First-principles data

ZnPt8Pd2 in C2/m by r2SCAN meta-GGA -> states at the Fermi level 1.16 per eV per atom
Y8P4Se3S in R-3m by r2SCAN meta-GGA -> permittivity at 633 nm (ε1) 1.7, permittivity at 633 nm (ε2) 1.5
AgRuP2O8 in C2/m by r2SCAN meta-GGA -> elastic constant (C11) 116 GPa, elastic constant (C12) 56.3 GPa, elastic constant (C13) 18.2 GPa, elastic constant (C22) 221 GPa, elastic constant (C23) 40.2 GPa, elastic constant (C33) 54.1 GPa
C16H12Cl2O4 in P-1 by r2SCAN+SOC -> r2SCAN gap with the coupling 3.61 eV